Compound, Symmetry, Theory, Electric field gradient (EFG) Vzz at scandium nuclei [×10²¹ V/m²], ηQ(Sc), Sc quadrupolar coupling constant CQ (absolute value) [MHz], Highest Sc NQR frequency [MHz], Electric field gradient (EFG) Vzz at niobium nuclei [×10²¹ V/m²], ηQ(Nb)
Sc-Nb-Zn compound ScNbZn6, P4/mmm, r²SCAN, 0.60, 0.00, 3.17, 0.679, -3.10, 0.00